Relaxed structures from a DFT study of interstitial H at the Frank partial of vacancy type in Si (Fd-3m)

They can include metastable forms and reference structures, such as a clean host or a free molecule. Learned potentials proposed many of the starting structures, and made any amorphous part.

The host after the guest has left (Si616), relaxed in r2SCAN:
616
Lattice="21.269 -20.057 -2.2998 19.0102 20.057 1.6686 0 0 15.3992" pbc="T T T"
Si 34.056 -6.06 -0.557
Si 34.087 -3.665 -0.558
Si 29.62 -3.128 -0.624
Si 36.315 -2.793 -0.573
Si 36.395 -0.4 -0.555
Si 31.874 -7.053 -0.542
Si 23.031 -11.024 -0.36
Si 29.712 -10.585 -0.446
Si 25.26 -10.147 -0.394
Si 25.298 -7.786 -0.401
Si 20.742 -7.294 -0.362
Si 27.49 -6.777 -0.442
Si 20.742 -4.987 -0.368
Si 27.529 -4.396 -0.441
Si 16.344 -4.171 -0.35
Si 22.946 -4.209 -0.388
Si 18.6 -1.139 -0.401
Si 18.442 -17.275 -0.292
Si 20.712 -16.519 -0.314
Si 20.742 -14.169 -0.319
Si 22.997 -13.377 -0.348
Si 16.185 -13.322 -0.278
Si 16.201 -10.96 -0.279
Si 18.483 -10.339 -0.319
Si 18.502 -8.021 -0.334
Si 14.02 -6.884 -0.287
Si 14.038 -4.55 -0.329
Si 22.761 -1.93 -0.332
Si 24.869 -1.106 -0.283
Si 11.76 -9.718 -0.181
Si 11.73 -7.329 -0.153
Si 24.846 1.158 -0.192
Si 7.358 -6.047 -0.074
Si 27.129 1.378 -0.055
Si 7.392 -3.63 -0.03
Si 9.661 -2.885 -0.038
Si 2.831 -0.377 0.077
Si 0.592 0.397 0.075
Si 7.302 0.442 0.147
Si 9.539 -0.347 0.249
Si 30.747 0.365 1.061
Si 30.745 -3.876 1.324
Si 32.929 -2.868 1.348
Si 13.178 -1.373 1.267
Si 32.978 -0.428 1.298
Si 30.727 -6.31 1.376
Si 15.457 -1.14 1.416
Si 39.725 -0.379 1.367
Si 37.49 0.397 1.379
Si 30.619 2.906 1.372
Si 32.887 3.656 1.407
Si 32.92 6.075 1.435
Si 26.365 -13.249 1.545
Si 26.396 -10.871 1.528
Si 28.576 -9.869 1.486
Si 28.618 -7.477 1.475
Si 24.127 -7.13 1.53
Si 24.129 -4.802 1.535
Si 26.319 -3.849 1.505
Si 19.599 -1.923 1.538
Si 15.412 1.125 1.507
Si 28.549 7.354 1.487
Si 28.52 9.743 1.524
Si 21.851 -17.286 1.612
Si 24.111 -16.486 1.592
Si 17.311 -14.128 1.642
Si 24.136 -14.122 1.576
Si 19.589 -13.424 1.61
Si 19.621 -11.084 1.602
Si 21.876 -10.313 1.569
Si 21.9 -7.98 1.56
Si 15.107 -7.755 1.633
Si 17.397 -7.245 1.593
Si 17.421 -4.947 1.575
Si 19.641 -4.228 1.561
Si 12.967 -3.659 1.595
Si 21.738 -1.149 1.584
Si 21.686 1.151 1.634
Si 17.516 1.947 1.563
Si 23.935 4.193 1.628
Si 26.24 4.573 1.61
Si 19.543 5.009 1.646
Si 26.258 6.908 1.597
Si 21.774 8.048 1.637
Si 21.795 10.365 1.648
Si 24.075 10.993 1.613
Si 24.093 13.352 1.633
Si 12.833 -10.651 1.729
Si 15.107 -10.1 1.653
Si 26.059 -1.562 1.657
Si 23.828 1.921 1.707
Si 17.346 4.225 1.664
Si 12.766 4.419 1.738
Si 19.538 7.314 1.666
Si 14.99 7.796 1.72
Si 15.028 10.152 1.733
Si 17.253 11.037 1.698
Si 17.29 13.388 1.709
Si 19.542 14.187 1.682
Si 19.574 16.537 1.701
Si 21.844 17.296 1.684
Si 8.413 -6.993 1.832
Si 10.659 -6.37 1.797
Si 10.663 -3.951 1.844
Si 12.797 6.796 1.758
Si 10.569 10.599 1.777
Si 3.981 -3.548 1.932
Si 6.249 -2.798 1.915
Si 10.685 3.146 1.937
Si 6.223 3.666 1.947
Si 6.235 6.062 1.917
Si 8.413 7.064 1.881
Si 27.675 0.142 1.952
Si 3.952 0.412 2.018
Si 3.987 2.805 1.965
Si 6.19 -0.385 2.053
Si 10.563 0.679 2.227
Si 29.697 -0.654 2.925
Si 12.604 -0.125 3.136
Si 29.591 -3.125 3.235
Si 31.862 -7.047 3.303
Si 34.042 -6.052 3.287
Si 34.051 -3.655 3.279
Si 36.284 -2.791 3.269
Si 36.298 -0.397 3.27
Si 34.056 0.398 3.275
Si 34.014 2.815 3.328
Si 36.287 3.563 3.304
Si 29.604 3.976 3.332
Si 29.713 -10.59 3.404
Si 25.29 -7.792 3.449
Si 27.48 -6.781 3.41
Si 27.51 -4.401 3.414
Si 16.447 -1.905 3.365
Si 14.22 1.578 3.439
Si 29.614 6.396 3.39
Si 31.861 7.016 3.374
Si 20.689 -16.531 3.538
Si 20.727 -14.179 3.532
Si 22.986 -13.384 3.503
Si 23.023 -11.031 3.491
Si 18.475 -10.346 3.532
Si 25.253 -10.153 3.457
Si 18.495 -8.027 3.516
Si 20.734 -7.3 3.489
Si 20.729 -4.994 3.486
Si 14.036 -4.553 3.521
Si 16.342 -4.174 3.5
Si 22.928 -4.214 3.469
Si 22.724 -1.937 3.517
Si 18.588 -1.14 3.458
Si 18.498 1.159 3.491
Si 20.627 1.94 3.526
Si 27.295 3.691 3.54
Si 22.844 4.977 3.544
Si 25.158 7.796 3.514
Si 25.165 10.134 3.524
Si 27.441 10.678 3.463
Si 18.406 -17.288 3.563
Si 16.172 -13.332 3.574
Si 16.193 -10.968 3.572
Si 14.018 -6.886 3.564
Si 24.824 -1.11 3.56
Si 13.967 3.862 3.635
Si 20.631 4.245 3.563
Si 16.156 4.81 3.606
Si 16.158 7.135 3.631
Si 22.872 7.273 3.555
Si 18.381 7.992 3.602
Si 18.404 10.324 3.614
Si 20.656 11.1 3.584
Si 20.686 13.439 3.6
Si 16.144 14.132 3.638
Si 22.961 14.146 3.571
Si 16.173 16.495 3.65
Si 18.426 17.301 3.632
Si 11.757 -9.718 3.67
Si 11.729 -7.33 3.697
Si 24.794 1.155 3.654
Si 11.663 7.492 3.696
Si 11.703 9.881 3.695
Si 13.885 10.878 3.66
Si 13.918 13.254 3.664
Si 7.36 -6.051 3.776
Si 7.394 -3.633 3.82
Si 9.663 -2.886 3.811
Si 27.068 1.4 3.807
Si 9.554 6.328 3.804
Si 2.807 -0.378 3.937
Si 0.552 0.394 3.941
Si 7.36 2.88 3.874
Si 9.541 3.896 3.856
Si 7.313 0.443 3.995
Si 9.547 -0.348 4.098
Si 30.678 0.373 4.944
Si 13.177 -1.371 5.12
Si 30.719 -6.313 5.228
Si 30.725 -3.878 5.179
Si 32.906 -2.878 5.202
Si 32.902 -0.439 5.171
Si 39.644 -0.38 5.224
Si 37.36 0.383 5.245
Si 30.585 2.913 5.226
Si 28.575 -9.874 5.334
Si 28.615 -7.483 5.322
Si 15.455 -1.141 5.272
Si 32.861 3.639 5.265
Si 32.907 6.062 5.289
Si 28.534 7.369 5.329
Si 24.112 -16.487 5.436
Si 24.136 -14.123 5.423
Si 26.364 -13.251 5.393
Si 26.395 -10.873 5.376
Si 21.87 -10.319 5.42
Si 21.895 -7.984 5.411
Si 17.395 -7.247 5.445
Si 24.122 -7.132 5.381
Si 17.417 -4.949 5.427
Si 24.125 -4.803 5.387
Si 19.636 -4.231 5.415
Si 26.311 -3.841 5.36
Si 12.968 -3.658 5.445
Si 19.596 -1.925 5.396
Si 21.735 -1.148 5.445
Si 15.425 1.124 5.371
Si 17.533 1.944 5.436
Si 26.202 4.627 5.429
Si 26.238 6.946 5.431
Si 28.515 9.751 5.371
Si 21.854 -17.289 5.453
Si 17.292 -14.149 5.494
Si 19.575 -13.436 5.46
Si 19.613 -11.094 5.452
Si 15.103 -10.103 5.504
Si 15.105 -7.757 5.484
Si 26.013 -1.556 5.492
Si 21.599 1.15 5.458
Si 23.71 1.945 5.497
Si 17.35 4.222 5.519
Si 23.907 4.21 5.468
Si 19.548 5.004 5.502
Si 19.542 7.31 5.52
Si 21.779 8.042 5.494
Si 21.798 10.36 5.501
Si 17.253 11.038 5.545
Si 24.078 10.985 5.466
Si 24.096 13.345 5.485
Si 19.54 14.188 5.532
Si 19.573 16.539 5.55
Si 21.842 17.296 5.535
Si 12.83 -10.654 5.58
Si 10.659 -6.37 5.647
Si 12.769 4.415 5.586
Si 12.799 6.792 5.604
Si 14.991 7.795 5.563
Si 15.029 10.152 5.571
Si 10.564 10.603 5.624
Si 17.287 13.391 5.556
Si 8.414 -6.995 5.684
Si 10.664 -3.951 5.694
Si 8.415 7.061 5.731
Si 3.981 -3.551 5.779
Si 6.25 -2.8 5.763
Si 27.589 0.17 5.791
Si 3.991 2.804 5.813
Si 10.686 3.146 5.786
Si 6.225 3.666 5.796
Si 6.236 6.06 5.766
Si 6.197 -0.387 5.895
Si 3.962 0.41 5.857
Si 10.562 0.679 6.077
Si 29.591 -0.637 6.782
Si 12.602 -0.124 6.988
Si 31.867 -7.07 7.14
Si 34.051 -6.088 7.12
Si 34.086 -3.707 7.09
Si 29.59 -3.122 7.1
Si 36.287 -2.802 7.117
Si 16.45 -1.902 7.219
Si 36.161 -0.409 7.177
Si 33.96 2.772 7.199
Si 36.251 3.537 7.161
Si 29.559 4.014 7.165
Si 29.595 6.418 7.232
Si 31.851 7.011 7.225
Si 22.991 -13.382 7.35
Si 23.026 -11.029 7.339
Si 29.711 -10.594 7.253
Si 25.255 -10.152 7.306
Si 25.293 -7.791 7.298
Si 20.735 -7.302 7.341
Si 27.483 -6.785 7.257
Si 20.731 -4.995 7.338
Si 27.521 -4.406 7.256
Si 22.932 -4.215 7.324
Si 18.593 -1.138 7.316
Si 33.826 0.343 7.256
Si 14.216 1.579 7.292
Si 27.441 10.676 7.317
Si 18.429 -17.29 7.397
Si 20.702 -16.527 7.379
Si 20.735 -14.176 7.377
Si 16.159 -13.343 7.424
Si 16.188 -10.975 7.421
Si 18.472 -10.351 7.382
Si 18.494 -8.03 7.367
Si 14.019 -6.884 7.413
Si 14.037 -4.55 7.372
Si 16.343 -4.172 7.352
Si 22.735 -1.938 7.378
Si 24.83 -1.095 7.423
Si 18.532 1.161 7.369
Si 24.607 1.166 7.439
Si 20.671 1.937 7.42
Si 27.243 3.778 7.352
Si 20.637 4.242 7.423
Si 22.851 4.969 7.411
Si 22.877 7.266 7.415
Si 25.164 7.784 7.384
Si 25.167 10.126 7.384
Si 20.656 11.098 7.434
Si 20.686 13.437 7.447
Si 22.961 14.143 7.42
Si 11.758 -9.716 7.52
Si 11.73 -7.328 7.548
Si 26.818 1.538 7.511
Si 13.967 3.864 7.486
Si 16.157 4.813 7.457
Si 16.156 7.14 7.48
Si 11.664 7.487 7.54
Si 18.381 7.991 7.452
Si 11.704 9.874 7.536
Si 18.404 10.323 7.463
Si 13.888 10.868 7.499
Si 13.92 13.239 7.495
Si 16.139 14.134 7.483
Si 16.164 16.5 7.487
Si 18.415 17.3 7.476
Si 7.359 -6.051 7.626
Si 7.394 -3.634 7.669
Si 9.663 -2.886 7.661
Si 7.361 2.878 7.723
Si 9.542 3.894 7.705
Si 9.555 6.324 7.653
Si 2.816 -0.381 7.764
Si 0.566 0.391 7.754
Si 7.311 0.441 7.843
Si 9.545 -0.348 7.947
Si 29.797 0.567 8.851
Si 30.784 -3.94 8.999
Si 13.175 -1.371 8.971
Si 39.697 -0.384 9.033
Si 37.444 0.381 9.032
Si 30.731 -6.351 9.067
Si 33.004 -3.033 9.057
Si 15.453 -1.14 9.123
Si 30.482 2.966 9.074
Si 32.815 3.608 9.118
Si 32.888 6.045 9.142
Si 26.365 -13.251 9.243
Si 26.396 -10.874 9.226
Si 28.575 -9.876 9.185
Si 28.616 -7.488 9.172
Si 24.14 -7.114 9.23
Si 24.155 -4.78 9.236
Si 26.354 -3.802 9.196
Si 15.421 1.125 9.222
Si 28.541 7.365 9.194
Si 28.517 9.749 9.226
Si 21.857 -17.286 9.3
Si 24.115 -16.486 9.285
Si 17.314 -14.132 9.337
Si 24.138 -14.122 9.271
Si 19.592 -13.423 9.306
Si 19.625 -11.082 9.3
Si 21.881 -10.307 9.268
Si 21.909 -7.971 9.26
Si 15.11 -7.751 9.333
Si 17.399 -7.242 9.294
Si 17.422 -4.944 9.277
Si 19.641 -4.226 9.266
Si 12.966 -3.658 9.296
Si 19.605 -1.92 9.252
Si 26.156 -1.496 9.293
Si 21.746 -1.144 9.302
Si 32.909 -0.684 9.341
Si 17.527 1.947 9.29
Si 23.928 4.198 9.336
Si 26.227 4.596 9.329
Si 26.25 6.924 9.309
Si 21.779 8.042 9.347
Si 24.078 10.985 9.32
Si 24.095 13.345 9.336
Si 12.837 -10.643 9.429
Si 15.11 -10.095 9.352
Si 27.577 0.427 9.403
Si 21.677 1.156 9.363
Si 23.815 1.928 9.438
Si 17.35 4.224 9.371
Si 12.767 4.418 9.436
Si 19.548 5.005 9.356
Si 19.542 7.311 9.371
Si 14.989 7.799 9.414
Si 15.025 10.157 9.422
Si 21.798 10.36 9.353
Si 17.251 11.038 9.392
Si 17.285 13.389 9.399
Si 19.538 14.185 9.377
Si 19.568 16.535 9.392
Si 21.839 17.293 9.379
Si 8.413 -6.994 9.535
Si 10.658 -6.37 9.497
Si 10.663 -3.951 9.544
Si 12.798 6.795 9.454
Si 10.567 10.587 9.466
Si 3.979 -3.549 9.627
Si 6.249 -2.8 9.611
Si 10.685 3.146 9.636
Si 6.224 3.664 9.644
Si 6.235 6.059 9.615
Si 8.414 7.058 9.579
Si 6.192 -0.386 9.742
Si 3.954 0.41 9.699
Si 3.989 2.803 9.659
Si 10.56 0.679 9.927
Si 30.728 -0.721 10.546
Si 12.598 -0.123 10.838
Si 29.763 -3.076 10.923
Si 31.873 -7.063 11.003
Si 34.065 -6.096 11.007
Si 34.1 -3.719 11.013
Si 36.317 -2.809 10.975
Si 36.417 -0.418 10.991
Si 34.21 0.353 11.024
Si 34.025 2.781 11.011
Si 36.291 3.557 10.992
Si 29.714 -10.592 11.104
Si 25.312 -7.771 11.146
Si 27.506 -6.739 11.102
Si 27.584 -4.333 11.093
Si 16.448 -1.903 11.069
Si 14.212 1.58 11.142
Si 29.601 4.021 11.065
Si 29.617 6.425 11.104
Si 31.866 7.026 11.076
Si 18.442 -17.277 11.248
Si 20.713 -16.518 11.229
Si 20.743 -14.167 11.227
Si 22.999 -13.373 11.2
Si 23.035 -11.019 11.188
Si 18.488 -10.334 11.23
Si 25.265 -10.138 11.154
Si 18.507 -8.015 11.215
Si 20.748 -7.287 11.188
Si 20.747 -4.98 11.185
Si 14.037 -4.551 11.222
Si 16.342 -4.172 11.201
Si 22.951 -4.198 11.166
Si 22.807 -1.916 11.206
Si 18.59 -1.138 11.165
Si 24.932 -1.101 11.237
Si 18.526 1.161 11.219
Si 25.165 7.785 11.241
Si 25.168 10.126 11.237
Si 27.442 10.676 11.17
Si 16.195 -13.315 11.27
Si 16.207 -10.954 11.269
Si 14.02 -6.884 11.263
Si 24.897 1.161 11.346
Si 20.665 1.938 11.275
Si 27.305 3.705 11.259
Si 13.965 3.865 11.336
Si 20.641 4.243 11.276
Si 16.154 4.816 11.307
Si 22.857 4.967 11.265
Si 16.154 7.142 11.33
Si 22.879 7.265 11.268
Si 18.379 7.994 11.302
Si 18.402 10.326 11.312
Si 20.654 11.1 11.284
Si 20.684 13.439 11.296
Si 16.142 14.126 11.33
Si 22.96 14.145 11.269
Si 16.168 16.488 11.335
Si 18.42 17.296 11.321
Si 11.76 -9.714 11.37
Si 11.73 -7.327 11.398
Si 11.662 7.49 11.392
Si 11.703 9.879 11.389
Si 13.885 10.874 11.354
Si 13.918 13.247 11.355
Si 7.358 -6.05 11.476
Si 7.392 -3.633 11.519
Si 9.661 -2.886 11.511
Si 27.191 1.398 11.48
Si 9.554 6.325 11.504
Si 2.817 -0.377 11.613
Si 0.569 0.393 11.601
Si 7.359 2.878 11.572
Si 9.54 3.894 11.555
Si 7.306 0.442 11.691
Si 9.54 -0.348 11.795
Si 30.979 0.395 12.668
Si 13.17 -1.372 12.819
Si 30.743 -6.321 12.93
Si 30.794 -3.893 12.883
Si 32.974 -2.877 12.92
Si 39.743 -0.381 12.911
Si 37.514 0.396 12.921
Si 30.662 2.926 12.919
Si 28.578 -9.862 13.031
Si 28.623 -7.467 13.019
Si 26.352 -3.836 13.044
Si 15.448 -1.14 12.971
Si 33.148 -0.435 12.95
Si 32.919 3.661 12.952
Si 32.935 6.08 12.982
Si 28.546 7.367 13.049
Si 24.117 -16.482 13.137
Si 24.141 -14.118 13.123
Si 26.368 -13.246 13.093
Si 26.4 -10.867 13.075
Si 21.884 -10.306 13.118
Si 21.909 -7.973 13.109
Si 17.402 -7.24 13.142
Si 24.138 -7.122 13.077
Si 17.425 -4.942 13.125
Si 24.153 -4.794 13.077
Si 19.646 -4.224 13.111
Si 12.965 -3.659 13.145
Si 19.629 -1.919 13.085
Si 21.777 -1.146 13.128
Si 15.416 1.125 13.072
Si 17.523 1.948 13.138
Si 28.519 9.751 13.079
Si 21.86 -17.283 13.155
Si 17.326 -14.118 13.19
Si 19.602 -13.416 13.158
Si 19.63 -11.077 13.151
Si 15.112 -10.095 13.202
Si 15.111 -7.751 13.182
Si 26.095 -1.552 13.199
Si 21.718 1.154 13.184
Si 17.349 4.226 13.22
Si 23.938 4.189 13.184
Si 26.237 4.583 13.18
Si 19.547 5.007 13.204
Si 26.258 6.915 13.156
Si 19.54 7.313 13.221
Si 21.777 8.044 13.196
Si 21.796 10.362 13.202
Si 17.25 11.039 13.243
Si 24.077 10.987 13.17
Si 24.094 13.347 13.185
Si 19.538 14.188 13.227
Si 19.57 16.538 13.243
Si 21.84 17.296 13.228
Si 12.838 -10.647 13.276
Si 10.658 -6.369 13.347
Si 23.869 1.914 13.251
Si 12.764 4.42 13.286
Si 12.795 6.797 13.304
Si 14.986 7.801 13.263
Si 15.024 10.159 13.274
Si 10.569 10.593 13.324
Si 17.286 13.39 13.252
Si 8.413 -6.993 13.385
Si 10.661 -3.951 13.394
Si 8.415 7.059 13.431
Si 3.978 -3.546 13.477
Si 6.248 -2.798 13.462
Si 27.743 0.131 13.469
Si 3.989 2.805 13.511
Si 10.682 3.146 13.486
Si 6.224 3.665 13.495
Si 6.236 6.06 13.466
Si 6.191 -0.385 13.593
Si 3.954 0.411 13.552
Si 10.552 0.678 13.776
Si 29.772 -0.661 14.419
Si 12.591 -0.127 14.685
Si 16.455 -1.902 14.909
Si 34.19 0.414 14.871
Si 34.049 2.826 14.879
Si 36.313 3.575 14.852
Si 29.631 3.975 14.883
Si 29.626 6.397 14.94
Si 31.871 7.021 14.919
Si 14.198 1.58 14.986
Si 27.442 10.677 15.02
Si 18.546 1.16 15.052
Si 20.689 1.936 15.098
Si 27.322 3.677 15.09
Si 20.642 4.242 15.12
Si 22.857 4.964 15.107
Si 22.881 7.263 15.112
Si 25.168 7.781 15.083
Si 18.376 7.997 15.15
Si 25.168 10.125 15.084
Si 20.652 11.104 15.132
Si 20.683 13.442 15.146
Si 22.958 14.149 15.118
Si 13.962 3.867 15.185
Si 16.151 4.818 15.154
Si 16.151 7.144 15.179
Si 11.662 7.49 15.245
Si 11.704 9.878 15.245
Si 18.4 10.328 15.162
Si 13.89 10.863 15.215
Si 13.93 13.232 15.224
Si 16.149 14.125 15.189
Si 16.182 16.487 15.198
Si 18.432 17.299 15.179
Si 7.357 2.879 15.424
Si 9.54 3.894 15.406
Si 9.554 6.325 15.355
